Computed values

Compound & Symmetry & System & Theory & Remark & Result \\
\hline
cubic scandia & Ia-3, #206 & oxygen–scandium divacancy (VO–VSc), charge -3, on the Sc site with 6 O at 2.12 Å, atom: Sc with 5 O at 2.07 to 2.23 Å, 2.0 Å from the defect & DFT (r2SCAN) & the vacancy's electrons may be shared out unevenly & net Bader charge on Sc in the ground state 1.56 e; Bader charge difference Δq of Sc (defective minus pristine crystal) -0.51 e \\
Au (gold) & Fm-3m, #225 & scandium on a gold site at a coherent twin boundary (CTB) on (111) & r2SCAN (VASP) & - & Bader charge on Sc at the site closest to the fault plane 1.7 e; minimum Sc–Au separation for the site nearest the fault plane 2.902 angstrom; off-center displacement of Sc at the site closest to the fault plane 0.00 angstrom; net atomic charge of Sc from Bader analysis, far from the fault 1.7 e; smallest scandium–gold separation well away from the fault 2.899 angstrom; off-center displacement of Sc far from the fault 0.00 angstrom \\
GaSe monolayer, free-standing, with one top-side Se point vacancy and one Sc atom & - & adsorbed state for incidence from below & r2SCAN+rVV10 & - & net atomic charge of Sc from Bader analysis 1.54 e; Hirshfeld moment on Sc 0.28 μ_B; total spin magnetic moment 1 μ_B; closest Sc–Se distance 2.53 angstrom; closest Sc–Ga distance 2.57 angstrom \\